First-principles data

| Formula | Symmetry | Case | Method | Remark | Result |
|---|---|---|---|---|---|
| Ir1 Ni2 Si4 V2 | P3m1 | +1% strain applied along the [0001] axis | r²SCAN | - | density of states N(E) averaged over approximately EF ± 0.2 eV 0.363 states/eV per atom; spin polarization near EF 32.87 %; max. atomic spin moment ms 1.076 Bohr magnetons |
| cubic CaVO3 | Pm-3m | - | PBEsol+SOC | - | density of states N(E) averaged over approximately EF ± 0.2 eV 0.311 states/eV per atom; max. atomic spin moment ms 0.254 Bohr magnetons; maximum magnitude of the site-projected orbital moment 0.003 Bohr magnetons |
| Cu1 Zn5 | P4/mmm | - | PBEsol+SOC | - | density of states N(E) averaged over approximately EF ± 0.2 eV 0.322 states/eV per atom |
| Al1 Ir3 | I4/mcm | at 15 GPa | PBEsol | - | density of states N(E) averaged over approximately EF ± 0.2 eV 0.728 states/eV per atom |
| Au2 Cu1 Sn4 | C2/m | +1.5% equibiaxial strain in (010) | PBEsol | - | density of states N(E) averaged over approximately EF ± 0.2 eV 0.342 states/eV per atom; ⟨σ∥⟩ (tension positive) 1.470 GPa |
| Ga4 Sc1 Ta2 | I4/mmm | at the lattice parameters of ScV2Ga4 | r²SCAN+rVV10 | - | density of states N(E) averaged over approximately EF ± 0.2 eV 0.365 states/eV per atom |
| Ru1 Sb1 | Pnma | - | LDA | - | density of states N(E) averaged over approximately EF ± 0.2 eV 0.977 states/eV per atom |
| Fe3 In4 Mn1 | P4/mmm | - | r²SCAN+rVV10 | doubtful: it relaxed to a cell whose proportions differ from the given one's by over 8% | density of states N(E) averaged over approximately EF ± 0.2 eV 0.439 states/eV per atom; spin polarization near EF -32.48 %; polycrystalline shear modulus in the Voigt-Reuss-Hill approximation 46.95 GPa; Young's modulus (Voigt–Reuss–Hill average) 120.7 GPa; c11 188.4 GPa; c12 54.54 GPa |
| Co2PtPd | P4/mmm | +1% uniaxial strain along [001] | LDA | - | density of states N(E) averaged over approximately EF ± 0.2 eV 1.145 states/eV per atom; spin polarization near EF -65.88 %; max. atomic spin moment ms 1.851 Bohr magnetons; magnetocrystalline anisotropy energy E_MCA (positive favors an easy axis) 0.490 meV atom⁻¹; Ku 6.276 MJ/m³; local orbital moment on the most magnetic species 0.100 Bohr magnetons |
| Au1 Pt5 | C2/m | at 16 GPa | HSE06 | - | density of states N(E) averaged over approximately EF ± 0.2 eV 0.967 states/eV per atom |
| Ir1 Pb1 Te4 | P2/m | - | LDA | - | density of states N(E) averaged over approximately EF ± 0.2 eV 0.474 states/eV per atom; polycrystalline shear modulus in the Voigt-Reuss-Hill approximation 29.28 GPa; Young's modulus (Voigt–Reuss–Hill average) 76.31 GPa; Poisson's ratio (Voigt–Reuss–Hill average) 0.303; isotropic aggregate VP 3.340 km s⁻¹; shear sound speed (polycrystalline) 1.775 km s⁻¹ |
| Cr1 Cu2 Se4 Si1 | I-42m | - | MS-B86bl | - | density of states N(E) averaged over approximately EF ± 0.2 eV 0.141 states/eV per atom; spin polarization near EF 99.99 %; max. atomic spin moment ms 3.778 Bohr magnetons |
| Ba2 Ni3 Pt1 | R-3m | - | r²SCAN+SOC | - | density of states N(E) averaged over approximately EF ± 0.2 eV 0.470 states/eV per atom |
| A15 trivanadium silicide | Pm-3n | -1.5% strain applied along the [111] axis | optB86b-vdW | - | density of states N(E) averaged over approximately EF ± 0.2 eV 1.520 states/eV per atom |
| Mo4 Ti5 | P-3m1 | +2.4% biaxial (10-10) strain at constant perpendicular cell length | r²SCAN | - | density of states N(E) averaged over approximately EF ± 0.2 eV 1.127 states/eV per atom; ⟨σ∥⟩ (tension positive) 7.866 GPa |
| B1 Cu2 Pd6 | Fm-3m | +2% equibiaxial strain in (001) | r²SCAN | - | density of states N(E) averaged over approximately EF ± 0.2 eV 0.471 states/eV per atom; ⟨σ∥⟩ (tension positive) 2.161 GPa |
| Ag2CoSiTe4 | I-42m | +0.8% biaxial strain in the (001) plane | r²SCAN | - | density of states N(E) averaged over approximately EF ± 0.2 eV 0.200 states/eV per atom; spin polarization near EF -90.03 %; max. atomic spin moment ms 2.314 Bohr magnetons; energy difference ΔE with respect to the unstrained lattice 0.531 meV atom⁻¹; ⟨σ∥⟩ (tension positive) 0.410 GPa |
| Co4 Ir3 | R3m | +1% strain applied along the [1-100] axis | PBEsol | - | density of states N(E) averaged over approximately EF ± 0.2 eV 1.188 states/eV per atom; spin polarization near EF -28.03 %; max. atomic spin moment ms 1.780 Bohr magnetons; energy difference ΔE with respect to the unstrained lattice 1.784 meV atom⁻¹; stress along the uniaxial loading direction (positive for tension) 4.653 GPa |
| Al1 B1 Sb2 | R3m | +2.25% biaxial (10-10) strain at constant perpendicular cell length | r²SCAN | - | density of states N(E) averaged over approximately EF ± 0.2 eV 0.024 states/eV per atom; energy difference ΔE with respect to the unstrained lattice 12.73 meV atom⁻¹; ⟨σ∥⟩ (tension positive) 3.645 GPa |
| Ag1 Al3 Ti1 | P3m1 | at 15 GPa | PBEsol | - | density of states N(E) averaged over approximately EF ± 0.2 eV 0.576 states/eV per atom |
| Hf1 S1 Se5 Ti2 | P3m1 | - | r²SCAN+D3(BJ) | - | density of states N(E) averaged over approximately EF ± 0.2 eV 0.155 states/eV per atom |
| Ga4 Ir1 Pt1 Sr2 | Amm2 | +1.5% equibiaxial strain in (001) | MS-PBEl | - | density of states N(E) averaged over approximately EF ± 0.2 eV 0.413 states/eV per atom |
| Ca1 Co1 Ge2 Ni1 | I-4m2 | -3% biaxial (001) strain at constant perpendicular cell length | PBEsol | - | density of states N(E) averaged over approximately EF ± 0.2 eV 0.725 states/eV per atom; max. atomic spin moment ms 0.001 Bohr magnetons; energy difference ΔE with respect to the unstrained lattice 20.37 meV atom⁻¹; ⟨σ∥⟩ (tension positive) -7.004 GPa |
| Co5 Ni1 | Cmmm | +0.8% strain applied along the [100] axis | r²SCAN | - | density of states N(E) averaged over approximately EF ± 0.2 eV 0.855 states/eV per atom; spin polarization near EF -69.58 %; max. atomic spin moment ms 1.976 Bohr magnetons; energy difference ΔE with respect to the unstrained lattice 0.408 meV atom⁻¹; stress along the uniaxial loading direction (positive for tension) 1.144 GPa |